First-principles data

At the r²SCAN level, ZrTi<sub>3</sub>Au<sub>4</sub> (P4mm) shows a density of states N(E) averaged over approximately E<sub>F</sub> ± 0.4 eV of 0.546 states/eV per atom.

At the rev-vdW-DF2 level, BaAuP (P63/mmc) shows a density of states N(E) averaged over approximately E<sub>F</sub> ± 0.4 eV of 0.172 states/eV per atom.

At the GGA-PBEsol level, a neutral vacancy on the vanadium sublattice (v<sub>V</sub>) (site 5 of 7) in V<sub>13</sub>Cr<sub>3</sub> (Amm2) (32-atom cell) shows a density of states N(E) averaged over approximately E<sub>F</sub> ± 0.4 eV of 1.359 states/eV per atom.

According to GGA-PBEsol, tantalum incorporated on the zirconium sublattice (TaZr) (next to 2 Ni and 10 Si) in Zr<sub>2</sub>NiSi<sub>3</sub> (Fmmm) (1 in 8) has a density of states N(E) averaged over approximately E<sub>F</sub> ± 0.4 eV of 0.294 states/eV per atom.

According to r²SCAN, Nb3Ru (Fm-3m) (remark: doubtful: the k-mesh, or the interpolation on it, may be too coarse) has a density of states N(E) averaged over approximately E<sub>F</sub> ± 0.4 eV of 0.598 states/eV per atom.

At the mBEEF level, a neutral scandium-on-tellurium antisite defect (ScTe) in Sc<sub>6</sub>RhTe<sub>2</sub> (P31m) (27-atom cell) shows a density of states N(E) averaged over approximately E<sub>F</sub> ± 0.4 eV of 0.937 states/eV per atom.

According to r²SCAN, silver incorporated on the nickel sublattice (AgNi) (next to 1 Co and 11 Ni) in CoNi<sub>8</sub> (I4/mmm) (1 in 24) has a density of states N(E) averaged over approximately E<sub>F</sub> ± 0.4 eV of 1.101 states/eV per atom, a spin polarization near the Fermi level of -74.89 %, a net spin magnetic moment per cell of 23.03 Bohr magnetons and a largest on-site spin moment of 2.082 Bohr magnetons.

According to BLYP, Zr<sub>3</sub>Ti<sub>3</sub>CoSe<sub>2</sub> (P-62m) has a density of states N(E) averaged over approximately E<sub>F</sub> ± 0.4 eV of 0.871 states/eV per atom.

At the GGA-PBEsol level, a neutral vacancy on the antimony sublattice (VSb) (4-fold site) in LaAgSb<sub>2</sub> (P4/nmm) (32-atom cell) (remark: doubtful) shows a density of states N(E) averaged over approximately E<sub>F</sub> ± 0.4 eV of 0.266 states/eV per atom.

According to r²SCAN, In<sub>5</sub>Te<sub>6</sub> (C2/m) has a density of states N(E) averaged over approximately E<sub>F</sub> ± 0.4 eV of 0.258 states/eV per atom.

According to SCAN+rVV10, BaPd2Al3 (P6/mmm) has a density of states N(E) averaged over approximately E<sub>F</sub> ± 0.4 eV of 0.601 states/eV per atom.

According to GGA-PBEsol, a neutral In-on-Ca antisite (14-fold site) in Ca5InGa2 (Fmmm) (32-atom cell) has a density of states N(E) averaged over approximately E<sub>F</sub> ± 0.4 eV of 0.788 states/eV per atom.

At the HSE level, a neutral Se interstitial in CaLa3Se4 (Cmmm) (32-atom cell) shows a density of states N(E) averaged over approximately E<sub>F</sub> ± 0.4 eV of 0.342 states/eV per atom.

According to r²SCAN, Al<sub>2</sub>GaPN<sub>2</sub> (C2) has a density of states N(E) averaged over approximately E<sub>F</sub> ± 0.4 eV of 0.102 states/eV per atom and a mixing energy relative to Al<sub>2</sub>GaP<sub>3</sub> and Al<sub>2</sub>GaN<sub>3</sub> in the Immm structure of 315.9 meV per atom.

At the r2SCAN+SOC level, neutral boron in an interstitial position (B<sub>i</sub>) in LaRhSn<sub>3</sub> (I4mm) (25-atom cell) shows a density of states N(E) averaged over approximately E<sub>F</sub> ± 0.4 eV of 0.378 states/eV per atom.

According to HSE, a neutral vacancy on the silicon sublattice (VSi) (site 3 of 5) in SnSi<sub>5</sub> (Cmc2<sub>1</sub>) (36-atom cell) (remark: doubtful: a label or description may not fit the structure that was computed) has a density of states N(E) averaged over approximately E<sub>F</sub> ± 0.4 eV of 0.161 states/eV per atom.

At the GGA-PBEsol level, bromine incorporated on the boron sublattice (BrB) in AlB2-type niobium diboride (25% Br) shows a density of states N(E) averaged over approximately E<sub>F</sub> ± 0.4 eV of 0.449 states/eV per atom.

At the GGA-PBEsol level, manganese incorporated on the silicon sublattice (MnSi) in Cr3Si-type trimolybdenum silicide (1 in 8) shows a density of states N(E) averaged over approximately E<sub>F</sub> ± 0.4 eV of 0.534 states/eV per atom, a spin polarization near the Fermi level of -3.25 %, a net spin magnetic moment per cell of 2.966 Bohr magnetons and a largest on-site spin moment of 2.620 Bohr magnetons.

According to r²SCAN, a neutral chromium-on-palladium antisite defect (Cr<sub>Pd</sub>) (next to 4 Cr and 8 Pd) in VCrPd<sub>6</sub> (P4/mmm) (32-atom cell) has a density of states N(E) averaged over approximately E<sub>F</sub> ± 0.4 eV of 0.953 states/eV per atom, a spin polarization near the Fermi level of 61.03 %, a net spin magnetic moment per cell of 22.27 Bohr magnetons and a largest on-site spin moment of 3.493 Bohr magnetons.

At the r2SCAN+SOC level, a neutral H interstitial in BaCaZnIn (F-43m) (32-atom cell) shows a density of states N(E) averaged over approximately E<sub>F</sub> ± 0.4 eV of 0.646 states/eV per atom.

According to AM05, neutral interstitial silicon (Si<sub>i</sub>) in Y<sub>3</sub>AuAl<sub>3</sub>Si<sub>2</sub> (P31m) (27-atom cell) has a density of states N(E) averaged over approximately E<sub>F</sub> ± 0.4 eV of 0.423 states/eV per atom.

According to r²SCAN, lead incorporated on the gallium sublattice (PbGa) in MnGaGe (P4/nmm) (1 in 8) has a density of states N(E) averaged over approximately E<sub>F</sub> ± 0.4 eV of 0.444 states/eV per atom, a spin polarization near the Fermi level of -27.21 % and a largest on-site spin moment of 3.534 Bohr magnetons.

At the r²SCAN level, potassium incorporated on the strontium sublattice (KSr) in SrAu<sub>4</sub>In (F-43m) (12.5% K) shows a density of states N(E) averaged over approximately E<sub>F</sub> ± 0.4 eV of 0.481 states/eV per atom.

At the r²SCAN level, Mg7PbGe4 (Imm2) (middle pair) (remark: doubtful) shows a density of states N(E) averaged over approximately E<sub>F</sub> ± 0.4 eV of 0.254 states/eV per atom.